We ran LDA on substitutional As on the S site (next to 3 Mo) in trigonal TaMoS₂Te₂ in P3m1, #156 (sublattice concentration 1/8) (remark: doubtful: the cell may not be fully relaxed) and found that its density of states within about 0.4 eV of the Fermi energy is 0.520 states/eV per atom. We ran PBE on Ti3AlN in Pm-3m and found that its density of states within about 0.4 eV of the Fermi energy is 0.948 states/eV per atom and its highest phonon frequency at q = 0 for the cell used in the calculation is 627.0 cm-1. We ran r²SCAN on hexagonal ordered Ba₀.₇₅Ca₀.₂₅ in P6₃/mmc, #194 and found that its density of states within about 0.4 eV of the Fermi energy is 1.661 states/eV per atom. When a free-standing 2D crystal of ordered Hf₀.₅Ti₀.₅Se₂ is calculated with PBE+SOC (remark: doubtful), the density of states within about 0.4 eV of the Fermi energy is 0.199 states/eV per atom.